At the DFT code (LDA) level, the diamond C(111):F surface (ε = −1%) shows an E_graft of 1.16 eV per site, an ionisation potential of 8.05 eV and a vacuum level relative to the conduction band minimum of 3.90 eV.
According to PBEsol, Ge(111) with mixed F/I/OLi termination (1/3 ML each) under −2% strain has an E_graft of -0.754 eV per site.
At the PBEsol level, Si(111) terminated with 2/3 H and 1/3 I under +2.5% strain shows an E_graft of -0.264 eV per site.
At the PBEsol level, ⅓ CH3 + ⅓ H + ⅓ SH on Si(111) at +1% strain shows an E_graft of -0.0426 eV per site.
At the VASP (PBE) level, Cl/Ge(111) at +0.5% strain shows an E_graft of -0.444 eV per site.
According to PBEsol, the Si(111) surface with 2/3 ML CH3 and 1/3 ML I at a strain of +3% has an E_graft of -0.0427 eV per site.
At the DFT code (LDA) level, (2/3 OH + 1/3 H)/3C-SiC(111) (Si face, ε = −3%) shows an E_graft of -0.720 eV per site.